Relaxed structures from a DFT study of Ge at the coincidence interface of Cu(111) with two sheets of graphene

They can include metastable forms and reference structures, such as a clean host or a free molecule. Learned potentials proposed many of the starting structures, and made any amorphous part.

A periodic cell (C52Cu83Ge), relaxed in r2SCAN+rVV10 with the first 38 atoms held:
136
Lattice="7.5521 4.3602 0 -7.5521 4.3602 0 0 0 22.0995" pbc="T T T"
C -0.976 0.972 15.995
C 1.734 1.643 15.992
C 3.09 1.979 15.993
C -0.589 2.314 15.988
C 0.766 2.649 15.987
C -2.912 2.985 15.992
C -1.557 3.321 15.987
C 3.477 3.32 15.992
C -5.236 3.655 15.992
C 4.833 3.656 15.995
C -3.881 3.991 15.993
C 1.154 3.991 15.98
C 2.509 4.326 15.987
C -6.204 4.662 15.993
C -1.17 4.662 15.98
C 0.186 4.997 15.978
C 5.22 4.997 15.995
C -3.493 5.333 15.992
C -2.138 5.668 15.987
C 2.897 5.668 15.988
C 4.252 6.003 15.995
C 0.573 6.339 15.98
C 1.929 6.674 15.987
C -1.75 7.01 15.988
C -0.395 7.345 15.987
C -0.008 8.686 15.992
Cu -1.072 1.363 19.25
Cu 5.219 3.543 19.25
Cu 3.962 5.725 19.25
Cu 1.446 1.365 19.251
Cu -4.851 3.544 19.251
Cu -2.331 3.541 19.253
Cu 0.188 3.544 19.256
Cu 2.705 3.545 19.253
Cu -3.59 5.722 19.251
Cu -1.074 5.722 19.256
Cu 1.443 5.726 19.256
Cu 0.183 7.905 19.253
Cu -2.327 2.094 1.229
Cu 0.194 2.094 1.23
Cu 2.712 2.095 1.231
Cu -6.101 4.276 1.23
Cu -3.585 4.275 1.231
Cu -1.067 4.272 1.232
Cu 1.452 4.274 1.231
Cu 3.969 4.274 1.228
Cu 6.486 4.275 1.223
Cu -2.325 6.454 1.229
Cu 0.191 6.454 1.23
Cu 2.707 6.455 1.231
Cu -1.062 1.371 3.276
Cu 1.46 1.373 3.283
Cu -2.322 3.547 3.283
Cu 0.199 3.55 3.284
Cu -4.838 3.553 3.284
Cu 2.715 3.553 3.284
Cu 5.232 3.55 3.277
Cu -3.577 5.729 3.284
Cu -1.062 5.724 3.283
Cu 1.452 5.731 3.284
Cu 3.968 5.733 3.281
Cu 0.197 7.911 3.277
Cu 0.208 0.65 5.318
Cu -3.586 2.826 5.341
Cu -1.064 2.832 5.331
Cu 1.458 2.825 5.342
Cu 3.962 2.817 5.33
Cu -4.836 5.005 5.342
Cu -2.324 4.997 5.342
Cu 0.195 4.998 5.343
Cu 2.707 5.004 5.341
Cu 5.216 5.01 5.315
Cu -1.065 7.167 5.317
Cu 1.461 7.178 5.332
Cu -2.33 2.112 7.39
Cu 0.21 2.112 7.394
Cu 2.715 2.097 7.402
Cu -6.079 4.281 7.394
Cu -3.579 4.278 7.398
Cu -1.06 4.277 7.401
Cu 1.458 4.277 7.399
Cu 3.955 4.279 7.391
Ge 6.491 4.277 7.38
Cu -2.328 6.44 7.394
Cu 0.204 6.442 7.395
Cu 2.713 6.459 7.399
Cu 2.72 3.548 9.439
Cu -4.839 3.551 9.438
Cu -2.321 3.552 9.434
Cu 0.198 3.552 9.438
Cu -3.578 5.732 9.441
Cu 1.458 5.73 9.437
Cu 3.97 5.733 9.448
Cu -1.06 1.384 9.456
Cu 1.463 1.376 9.461
Cu 5.228 3.546 9.458
Cu -1.06 5.726 9.456
Cu 0.208 7.909 9.462
C 0.28 1.299 12.711
C 1.635 1.635 12.699
C -2.044 1.97 12.717
C -0.689 2.305 12.711
C -4.368 2.641 12.703
C -3.012 2.976 12.706
C 2.022 2.976 12.698
C 3.378 3.312 12.706
C -5.336 3.647 12.699
C -0.301 3.647 12.698
C 1.054 3.983 12.696
C 6.088 3.982 12.721
C -2.625 4.318 12.698
C 7.444 4.318 12.715
C -1.269 4.653 12.697
C 3.765 4.654 12.713
C -4.949 4.989 12.697
C 5.121 4.989 12.723
C -3.593 5.325 12.697
C 1.441 5.325 12.696
C 2.797 5.66 12.704
C -0.882 5.995 12.7
C 0.473 6.33 12.7
C -3.206 6.666 12.706
C -1.851 7.001 12.711
C 0.86 7.672 12.704
Cu 0.187 0.639 21.282
Cu -3.592 2.817 21.284
Cu -1.073 2.816 21.285
Cu 1.447 2.818 21.285
Cu 3.963 2.817 21.283
Cu -4.847 4.998 21.284
Cu -2.331 4.995 21.286
Cu 0.186 4.997 21.288
Cu 2.703 4.999 21.285
Cu 5.22 4.998 21.281
Cu -1.074 7.177 21.284
Cu 1.444 7.179 21.286

A slab (C52Cu83Ge), relaxed in r2SCAN+rVV10 with the first 38 atoms held:
136
Lattice="7.5521 4.3602 0 -7.5521 4.3602 0 0 0 31.86" pbc="T T F"
C -0.976 0.972 9.832
C 1.734 1.643 9.83
C 3.09 1.979 9.83
C -0.589 2.314 9.825
C 0.766 2.649 9.824
C -2.912 2.985 9.829
C -1.557 3.321 9.824
C 3.477 3.32 9.829
C -5.236 3.655 9.83
C 4.833 3.656 9.832
C -3.881 3.991 9.83
C 1.154 3.991 9.818
C 2.509 4.326 9.824
C -6.204 4.662 9.83
C -1.17 4.662 9.818
C 0.186 4.997 9.815
C 5.22 4.997 9.832
C -3.493 5.333 9.83
C -2.138 5.668 9.824
C 2.897 5.668 9.825
C 4.252 6.003 9.832
C 0.573 6.339 9.818
C 1.929 6.674 9.824
C -1.75 7.01 9.825
C -0.395 7.345 9.824
C -0.008 8.686 9.829
Cu -1.072 1.363 13.087
Cu 1.446 1.365 13.088
Cu -4.851 3.544 13.088
Cu -2.331 3.541 13.09
Cu 0.188 3.544 13.093
Cu 2.705 3.545 13.09
Cu 5.219 3.543 13.087
Cu -3.59 5.722 13.088
Cu -1.074 5.722 13.093
Cu 1.443 5.726 13.093
Cu 3.962 5.725 13.087
Cu 0.183 7.905 13.09
C 0.031 0.052 6.464
C 0.419 1.393 6.464
C 1.774 1.729 6.464
C -1.905 2.064 6.464
C -0.549 2.4 6.463
C -4.229 2.735 6.464
C -2.873 3.071 6.464
C 2.162 3.07 6.463
C 3.517 3.406 6.464
C -5.197 3.741 6.464
C -0.162 3.741 6.462
C 1.193 4.077 6.462
C 6.228 4.077 6.464
C -2.486 4.412 6.463
C -1.13 4.748 6.462
C 3.904 4.747 6.464
C -4.81 5.083 6.464
C 5.26 5.083 6.465
C -3.454 5.418 6.464
C 1.581 5.418 6.462
C 2.936 5.754 6.463
C -0.743 6.089 6.462
C 0.612 6.425 6.462
C -3.067 6.76 6.464
C -1.711 7.095 6.463
C 1 7.766 6.463
Cu 0.185 0.639 15.127
Cu -3.591 2.817 15.127
Cu -1.074 2.818 15.127
Cu 1.445 2.816 15.127
Cu 3.963 2.815 15.126
Cu -4.849 4.997 15.127
Cu -2.33 4.998 15.129
Cu 0.188 4.998 15.129
Cu 2.704 4.996 15.128
Cu 5.219 4.997 15.124
Cu -1.072 7.179 15.127
Cu 1.445 7.179 15.128
Cu -2.327 2.093 17.177
Cu 0.19 2.095 17.179
Cu 2.709 2.094 17.177
Cu -6.104 4.275 17.175
Cu -3.584 4.274 17.174
Cu -1.065 4.274 17.179
Cu 1.45 4.271 17.18
Cu 3.967 4.272 17.178
Cu 6.482 4.276 17.178
Cu -2.325 6.456 17.178
Cu 0.19 6.454 17.177
Cu 2.708 6.452 17.175
Cu -1.066 1.369 19.239
Cu 1.451 1.37 19.233
Cu -4.841 3.549 19.225
Cu -2.322 3.55 19.233
Cu 0.194 3.55 19.241
Cu 2.712 3.548 19.239
Cu 5.23 3.548 19.241
Cu -3.58 5.73 19.233
Cu -1.064 5.73 19.238
Cu 1.452 5.728 19.232
Cu 3.97 5.727 19.233
Cu 0.193 7.91 19.232
Cu 0.193 0.64 21.296
Cu -3.584 2.82 21.281
Cu -1.067 2.821 21.298
Cu 1.45 2.821 21.298
Cu 3.968 2.821 21.298
Cu -4.843 5.002 21.281
Cu -2.328 5 21.298
Cu 0.19 5 21.298
Cu 2.709 5.002 21.296
Cu 5.226 5 21.298
Cu -1.069 7.181 21.298
Cu 1.448 7.18 21.28
Cu -2.322 2.095 23.341
Cu 2.712 2.097 23.341
Cu -6.088 4.271 23.341
Cu -3.592 4.27 23.341
Cu 0.195 6.456 23.34
Cu 2.713 6.468 23.341
Cu 0.201 2.092 23.352
Cu -1.07 4.274 23.352
Cu 1.455 4.285 23.352
Cu 3.971 4.284 23.352
Cu 6.496 4.273 23.352
Cu -2.328 6.452 23.351
Cu -1.061 1.371 25.379
Cu 1.457 1.373 25.402
Cu -2.318 3.55 25.401
Cu 0.198 3.552 25.383
Cu 2.716 3.551 25.379
Cu 5.233 3.551 25.383
Cu -3.578 5.733 25.401
Cu -1.059 5.732 25.378
Cu 1.456 5.732 25.402
Cu 3.976 5.731 25.402
Cu 0.198 7.91 25.402
Ge -4.835 3.553 25.613

A slab (C52Cu84Ge), relaxed in r2SCAN+rVV10 with the first 38 atoms held:
137
Lattice="7.5521 4.3602 0 -7.5521 4.3602 0 0 0 31.86" pbc="T T F"
C -0.976 0.972 9.832
C 1.734 1.643 9.83
C 3.09 1.979 9.83
C -0.589 2.314 9.825
C 0.766 2.649 9.824
C -2.912 2.985 9.829
C -1.557 3.321 9.824
C 3.477 3.32 9.829
C -5.236 3.655 9.83
C 4.833 3.656 9.832
C -3.881 3.991 9.83
C 1.154 3.991 9.818
C 2.509 4.326 9.824
C -6.204 4.662 9.83
C -1.17 4.662 9.818
C 0.186 4.997 9.815
C 5.22 4.997 9.832
C -3.493 5.333 9.83
C -2.138 5.668 9.824
C 2.897 5.668 9.825
C 4.252 6.003 9.832
C 0.573 6.339 9.818
C 1.929 6.674 9.824
C -1.75 7.01 9.825
C -0.395 7.345 9.824
C -0.008 8.686 9.829
Cu -1.072 1.363 13.087
Cu 1.446 1.365 13.088
Cu -4.851 3.544 13.088
Cu -2.331 3.541 13.09
Cu 0.188 3.544 13.093
Cu 2.705 3.545 13.09
Cu 5.219 3.543 13.087
Cu -3.59 5.722 13.088
Cu -1.074 5.722 13.093
Cu 1.443 5.726 13.093
Cu 3.962 5.725 13.087
Cu 0.183 7.905 13.09
Ge -0.102 6.223 4.184
C -0.771 6.057 6.331
C 0.609 6.4 6.327
C -1.151 4.703 6.429
C 1.573 5.377 6.414
C -1.735 7.08 6.418
C 0.989 7.753 6.429
C 0.019 0.032 6.503
C 0.405 1.365 6.544
C 1.761 1.702 6.528
C -1.923 2.035 6.528
C -0.567 2.372 6.544
C -4.246 2.705 6.475
C -2.892 3.038 6.503
C 2.145 3.042 6.519
C 3.502 3.378 6.498
C -5.21 3.717 6.475
C -0.181 3.704 6.501
C 1.18 4.043 6.489
C 6.21 4.054 6.491
C -2.505 4.379 6.476
C 3.889 4.718 6.497
C -4.822 5.059 6.504
C 5.245 5.054 6.52
C -3.468 5.391 6.478
C 2.924 5.721 6.466
C -3.086 6.736 6.469
Cu 0.185 0.637 15.126
Cu -3.592 2.817 15.126
Cu -1.074 2.816 15.127
Cu 1.445 2.817 15.127
Cu 3.962 2.816 15.126
Cu -4.85 4.997 15.126
Cu -2.333 4.996 15.127
Cu 0.185 4.997 15.129
Cu 2.703 4.997 15.127
Cu 5.22 4.997 15.124
Cu -1.074 7.177 15.127
Cu 1.443 7.178 15.127
Cu -2.328 2.093 17.176
Cu 0.19 2.093 17.177
Cu 2.708 2.093 17.177
Cu -6.104 4.274 17.177
Cu -3.586 4.273 17.177
Cu -1.069 4.273 17.178
Cu 1.449 4.273 17.178
Cu 3.966 4.273 17.176
Cu 6.483 4.274 17.176
Cu -2.327 6.453 17.177
Cu 0.19 6.454 17.178
Cu 2.707 6.453 17.177
Cu -1.07 1.366 19.234
Cu 1.448 1.366 19.234
Cu -4.846 3.546 19.234
Cu -2.328 3.546 19.234
Cu 0.189 3.546 19.234
Cu 2.707 3.546 19.234
Cu 5.224 3.546 19.234
Cu -3.587 5.726 19.234
Cu -1.069 5.726 19.234
Cu 1.448 5.726 19.234
Cu 3.965 5.726 19.234
Cu 0.189 7.906 19.234
Cu 0.189 0.639 21.291
Cu -3.587 2.819 21.291
Cu -1.069 2.819 21.291
Cu 1.448 2.819 21.291
Cu 3.965 2.819 21.291
Cu -4.845 4.999 21.291
Cu -2.328 4.999 21.291
Cu 0.189 4.999 21.291
Cu 2.707 4.999 21.291
Cu 5.224 4.999 21.291
Cu -1.069 7.18 21.291
Cu 1.448 7.18 21.291
Cu -2.323 2.095 23.343
Cu 0.194 2.095 23.343
Cu 2.711 2.095 23.343
Cu -6.099 4.276 23.343
Cu -3.582 4.276 23.343
Cu -1.065 4.276 23.343
Cu 1.453 4.276 23.343
Cu 3.97 4.276 23.343
Cu 6.488 4.276 23.343
Cu -2.323 6.456 23.343
Cu 0.194 6.456 23.343
Cu 2.711 6.456 23.343
Cu -1.066 1.368 25.381
Cu 1.452 1.368 25.381
Cu -4.842 3.548 25.381
Cu -2.324 3.548 25.381
Cu 0.193 3.548 25.381
Cu 2.711 3.548 25.381
Cu 5.228 3.548 25.381
Cu -3.583 5.728 25.381
Cu -1.066 5.728 25.381
Cu 1.452 5.728 25.381
Cu 3.969 5.728 25.381
Cu 0.193 7.908 25.381

A slab (C52Cu84Ge), relaxed in r2SCAN+rVV10 with the first 38 atoms held:
137
Lattice="7.5521 4.3602 0 -7.5521 4.3602 0 0 0 31.86" pbc="T T F"
C -0.976 0.972 9.832
C 1.734 1.643 9.83
C 3.09 1.979 9.83
C -0.589 2.314 9.825
C 0.766 2.649 9.824
C -2.912 2.985 9.829
C -1.557 3.321 9.824
C 3.477 3.32 9.829
C -5.236 3.655 9.83
C 4.833 3.656 9.832
C -3.881 3.991 9.83
C 1.154 3.991 9.818
C 2.509 4.326 9.824
C -6.204 4.662 9.83
C -1.17 4.662 9.818
C 0.186 4.997 9.815
C 5.22 4.997 9.832
C -3.493 5.333 9.83
C -2.138 5.668 9.824
C 2.897 5.668 9.825
C 4.252 6.003 9.832
C 0.573 6.339 9.818
C 1.929 6.674 9.824
C -1.75 7.01 9.825
C -0.395 7.345 9.824
C -0.008 8.686 9.829
Cu -1.072 1.363 13.087
Cu 1.446 1.365 13.088
Cu -4.851 3.544 13.088
Cu -2.331 3.541 13.09
Cu 0.188 3.544 13.093
Cu 2.705 3.545 13.09
Cu 5.219 3.543 13.087
Cu -3.59 5.722 13.088
Cu -1.074 5.722 13.093
Cu 1.443 5.726 13.093
Cu 3.962 5.725 13.087
Cu 0.183 7.905 13.09
Ge 5.704 4.615 4.183
C 6.193 4.115 6.328
C 5.206 5.139 6.328
C 0.003 0.102 6.425
C -1.943 2.125 6.417
C 3.844 4.791 6.423
C -1.763 7.129 6.418
C 0.383 1.442 6.497
C 1.731 1.774 6.539
C -0.59 2.452 6.489
C -4.271 2.782 6.472
C -2.915 3.123 6.467
C 2.116 3.12 6.539
C 3.464 3.451 6.498
C -5.236 3.788 6.498
C -0.207 3.788 6.516
C 1.147 4.125 6.522
C -2.529 4.46 6.498
C -1.176 4.794 6.497
C -4.852 5.129 6.525
C -3.499 5.466 6.519
C 1.531 5.466 6.496
C 2.887 5.801 6.468
C -0.79 6.131 6.466
C 0.566 6.472 6.472
C -3.115 6.802 6.491
C 0.961 7.813 6.469
Cu 0.185 0.637 15.126
Cu -3.592 2.817 15.126
Cu -1.074 2.816 15.127
Cu 1.445 2.817 15.127
Cu 3.962 2.816 15.126
Cu -4.85 4.997 15.126
Cu -2.333 4.996 15.127
Cu 0.185 4.997 15.129
Cu 2.703 4.997 15.127
Cu 5.22 4.997 15.124
Cu -1.074 7.177 15.127
Cu 1.443 7.178 15.127
Cu -2.328 2.093 17.176
Cu 0.19 2.093 17.177
Cu 2.708 2.093 17.177
Cu -6.104 4.274 17.177
Cu -3.586 4.273 17.177
Cu -1.069 4.273 17.178
Cu 1.449 4.273 17.178
Cu 3.966 4.273 17.176
Cu 6.483 4.274 17.177
Cu -2.327 6.453 17.177
Cu 0.19 6.454 17.178
Cu 2.707 6.453 17.177
Cu -1.07 1.366 19.234
Cu 1.448 1.366 19.234
Cu -4.846 3.546 19.234
Cu -2.328 3.546 19.234
Cu 0.189 3.546 19.234
Cu 2.707 3.546 19.234
Cu 5.224 3.546 19.234
Cu -3.587 5.726 19.234
Cu -1.07 5.726 19.234
Cu 1.448 5.726 19.234
Cu 3.965 5.726 19.234
Cu 0.189 7.906 19.234
Cu 0.189 0.639 21.291
Cu -3.587 2.819 21.291
Cu -1.07 2.819 21.291
Cu 1.448 2.819 21.291
Cu 3.965 2.819 21.291
Cu -4.846 4.999 21.291
Cu -2.328 4.999 21.291
Cu 0.189 4.999 21.291
Cu 2.707 4.999 21.291
Cu 5.224 4.999 21.291
Cu -1.07 7.18 21.291
Cu 1.448 7.179 21.291
Cu -2.323 2.095 23.342
Cu 0.194 2.095 23.343
Cu 2.711 2.095 23.343
Cu -6.099 4.276 23.343
Cu -3.582 4.275 23.343
Cu -1.065 4.275 23.343
Cu 1.453 4.276 23.343
Cu 3.97 4.276 23.342
Cu 6.487 4.276 23.342
Cu -2.323 6.456 23.343
Cu 0.194 6.456 23.343
Cu 2.711 6.456 23.343
Cu -1.066 1.368 25.381
Cu 1.452 1.368 25.381
Cu -4.842 3.548 25.381
Cu -2.324 3.548 25.381
Cu 0.193 3.548 25.381
Cu 2.71 3.548 25.381
Cu 5.228 3.548 25.381
Cu -3.583 5.728 25.381
Cu -1.066 5.728 25.381
Cu 1.452 5.728 25.381
Cu 3.969 5.728 25.381
Cu 0.193 7.908 25.381

A slab (C52Cu84), relaxed in r2SCAN+rVV10 with the first 38 atoms held:
136
Lattice="7.5521 4.3602 0 -7.5521 4.3602 0 0 0 31.86" pbc="T T F"
C -0.976 0.972 9.832
C 1.734 1.643 9.83
C 3.09 1.979 9.83
C -0.589 2.314 9.825
C 0.766 2.649 9.824
C -2.912 2.985 9.829
C -1.557 3.321 9.824
C 3.477 3.32 9.829
C -5.236 3.655 9.83
C 4.833 3.656 9.832
C -3.881 3.991 9.83
C 1.154 3.991 9.818
C 2.509 4.326 9.824
C -6.204 4.662 9.83
C -1.17 4.662 9.818
C 0.186 4.997 9.815
C 5.22 4.997 9.832
C -3.493 5.333 9.83
C -2.138 5.668 9.824
C 2.897 5.668 9.825
C 4.252 6.003 9.832
C 0.573 6.339 9.818
C 1.929 6.674 9.824
C -1.75 7.01 9.825
C -0.395 7.345 9.824
C -0.008 8.686 9.829
Cu -1.072 1.363 13.087
Cu 1.446 1.365 13.088
Cu -4.851 3.544 13.088
Cu -2.331 3.541 13.09
Cu 0.188 3.544 13.093
Cu 2.705 3.545 13.09
Cu 5.219 3.543 13.087
Cu -3.59 5.722 13.088
Cu -1.074 5.722 13.093
Cu 1.443 5.726 13.093
Cu 3.962 5.725 13.087
Cu 0.183 7.905 13.09
C -0.037 0.079 6.463
C 0.35 1.42 6.463
C 1.706 1.756 6.463
C -1.974 2.091 6.463
C -0.618 2.427 6.462
C -4.297 2.762 6.463
C -2.942 3.097 6.463
C 2.093 3.097 6.462
C 3.448 3.433 6.463
C -5.266 3.768 6.463
C -0.231 3.768 6.461
C 1.125 4.104 6.461
C 6.16 4.104 6.463
C -2.555 4.439 6.462
C -1.199 4.774 6.461
C 3.836 4.774 6.463
C -4.878 5.11 6.463
C 5.191 5.11 6.463
C -3.523 5.445 6.463
C 1.512 5.445 6.461
C 2.868 5.781 6.462
C -0.812 6.116 6.461
C 0.544 6.451 6.461
C -3.135 6.787 6.463
C -1.78 7.122 6.462
C 0.931 7.793 6.462
Cu 0.184 0.637 15.126
Cu -3.593 2.816 15.125
Cu -1.075 2.816 15.127
Cu 1.443 2.816 15.127
Cu 3.96 2.816 15.126
Cu -4.851 4.996 15.126
Cu -2.334 4.996 15.127
Cu 0.184 4.996 15.129
Cu 2.702 4.997 15.126
Cu 5.218 4.996 15.124
Cu -1.075 7.177 15.127
Cu 1.442 7.178 15.127
Cu -2.33 2.092 17.176
Cu 0.188 2.092 17.177
Cu 2.705 2.092 17.177
Cu -6.106 4.273 17.177
Cu -3.589 4.272 17.177
Cu -1.071 4.272 17.178
Cu 1.447 4.272 17.177
Cu 3.964 4.272 17.176
Cu 6.481 4.273 17.176
Cu -2.33 6.452 17.177
Cu 0.187 6.453 17.177
Cu 2.705 6.452 17.177
Cu -1.073 1.365 19.233
Cu 1.445 1.365 19.234
Cu -4.849 3.545 19.234
Cu -2.332 3.545 19.234
Cu 0.186 3.545 19.234
Cu 2.703 3.545 19.234
Cu 5.221 3.545 19.233
Cu -3.59 5.725 19.234
Cu -1.073 5.725 19.234
Cu 1.444 5.725 19.234
Cu 3.962 5.725 19.233
Cu 0.186 7.905 19.234
Cu 0.185 0.638 21.291
Cu -3.591 2.818 21.291
Cu -1.074 2.818 21.291
Cu 1.444 2.818 21.291
Cu 3.961 2.818 21.291
Cu -4.85 4.998 21.291
Cu -2.332 4.998 21.291
Cu 0.185 4.998 21.291
Cu 2.702 4.998 21.291
Cu 5.22 4.998 21.291
Cu -1.074 7.178 21.291
Cu 1.444 7.178 21.291
Cu -2.328 2.094 23.342
Cu 0.189 2.094 23.342
Cu 2.707 2.094 23.342
Cu -6.104 4.274 23.342
Cu -3.587 4.274 23.342
Cu -1.069 4.274 23.342
Cu 1.448 4.274 23.342
Cu 3.965 4.274 23.342
Cu 6.483 4.274 23.342
Cu -2.328 6.454 23.342
Cu 0.189 6.454 23.342
Cu 2.707 6.454 23.342
Cu -1.071 1.366 25.381
Cu 1.447 1.366 25.381
Cu -4.847 3.547 25.38
Cu -2.329 3.547 25.381
Cu 0.188 3.546 25.381
Cu 2.705 3.546 25.381
Cu 5.223 3.547 25.381
Cu -3.588 5.727 25.381
Cu -1.071 5.727 25.381
Cu 1.447 5.727 25.381
Cu 3.964 5.727 25.38
Cu 0.188 7.907 25.381

A slab (C52Cu84Ge, net moment 1.9 μB), relaxed in r2SCAN+rVV10 with the first 38 atoms held:
137
Lattice="7.5521 4.3602 0 -7.5521 4.3602 0 0 0 31.86" pbc="T T F"
C -0.976 0.972 9.832
C 1.734 1.643 9.83
C 3.09 1.979 9.83
C -0.589 2.314 9.825
C 0.766 2.649 9.824
C -2.912 2.985 9.829
C -1.557 3.321 9.824
C 3.477 3.32 9.829
C -5.236 3.655 9.83
C 4.833 3.656 9.832
C -3.881 3.991 9.83
C 1.154 3.991 9.818
C 2.509 4.326 9.824
C -6.204 4.662 9.83
C -1.17 4.662 9.818
C 0.186 4.997 9.815
C 5.22 4.997 9.832
C -3.493 5.333 9.83
C -2.138 5.668 9.824
C 2.897 5.668 9.825
C 4.252 6.003 9.832
C 0.573 6.339 9.818
C 1.929 6.674 9.824
C -1.75 7.01 9.825
C -0.395 7.345 9.824
C -0.008 8.686 9.829
Cu -1.072 1.363 13.087
Cu 1.446 1.365 13.088
Cu -4.851 3.544 13.088
Cu -2.331 3.541 13.09
Cu 0.188 3.544 13.093
Cu 2.705 3.545 13.09
Cu 5.219 3.543 13.087
Cu -3.59 5.722 13.088
Cu -1.074 5.722 13.093
Cu 1.443 5.726 13.093
Cu 3.962 5.725 13.087
Cu 0.183 7.905 13.09
Ge -0.797 6.037 3.914
C -1.178 4.687 6.429
C -0.787 6.037 6.393
C 0.577 6.374 6.429
C -1.761 7.05 6.43
C 0.375 1.341 6.5
C 1.73 1.677 6.504
C -1.95 2.012 6.486
C -0.594 2.346 6.491
C -4.273 2.683 6.487
C -2.919 3.018 6.486
C 2.116 3.018 6.5
C 3.472 3.355 6.492
C -5.24 3.69 6.492
C -0.206 3.685 6.471
C 1.149 4.023 6.483
C 6.184 4.029 6.471
C -2.534 4.358 6.471
C 7.54 4.361 6.485
C 3.86 4.696 6.486
C -4.854 5.032 6.502
C 5.216 5.033 6.486
C -3.5 5.367 6.487
C 1.54 5.364 6.469
C 2.893 5.701 6.485
C -3.116 6.709 6.474
C 0.958 7.717 6.473
Cu 0.185 0.638 15.126
Cu -3.592 2.817 15.126
Cu -1.074 2.816 15.127
Cu 1.445 2.817 15.127
Cu 3.961 2.816 15.126
Cu -4.85 4.997 15.126
Cu -2.333 4.996 15.127
Cu 0.185 4.997 15.129
Cu 2.703 4.997 15.127
Cu 5.22 4.997 15.124
Cu -1.074 7.177 15.127
Cu 1.443 7.178 15.127
Cu -2.328 2.093 17.176
Cu 0.19 2.093 17.177
Cu 2.708 2.093 17.177
Cu -6.104 4.274 17.177
Cu -3.587 4.273 17.177
Cu -1.069 4.273 17.178
Cu 1.449 4.273 17.178
Cu 3.966 4.273 17.176
Cu 6.483 4.274 17.176
Cu -2.327 6.453 17.177
Cu 0.19 6.454 17.178
Cu 2.707 6.453 17.177
Cu -1.07 1.366 19.234
Cu 1.448 1.366 19.234
Cu -4.846 3.546 19.234
Cu -2.329 3.546 19.234
Cu 0.189 3.546 19.234
Cu 2.707 3.546 19.234
Cu 5.224 3.546 19.234
Cu -3.587 5.726 19.234
Cu -1.07 5.726 19.234
Cu 1.448 5.726 19.234
Cu 3.965 5.726 19.234
Cu 0.189 7.907 19.234
Cu 0.189 0.639 21.291
Cu -3.587 2.819 21.291
Cu -1.07 2.819 21.291
Cu 1.448 2.819 21.291
Cu 3.965 2.819 21.291
Cu -4.846 4.999 21.291
Cu -2.328 4.999 21.291
Cu 0.189 4.999 21.291
Cu 2.706 4.999 21.291
Cu 5.224 4.999 21.291
Cu -1.07 7.18 21.291
Cu 1.448 7.18 21.291
Cu -2.324 2.095 23.342
Cu 0.194 2.095 23.342
Cu 2.711 2.095 23.342
Cu -6.1 4.276 23.342
Cu -3.582 4.276 23.342
Cu -1.065 4.276 23.343
Cu 1.452 4.276 23.343
Cu 3.97 4.276 23.342
Cu 6.487 4.276 23.342
Cu -2.324 6.456 23.342
Cu 0.194 6.456 23.343
Cu 2.711 6.456 23.342
Cu -1.066 1.368 25.381
Cu 1.451 1.368 25.381
Cu -4.842 3.548 25.381
Cu -2.325 3.548 25.381
Cu 0.193 3.548 25.381
Cu 2.71 3.548 25.381
Cu 5.228 3.548 25.381
Cu -3.583 5.728 25.381
Cu -1.066 5.728 25.381
Cu 1.451 5.728 25.381
Cu 3.969 5.728 25.381
Cu 0.193 7.908 25.381
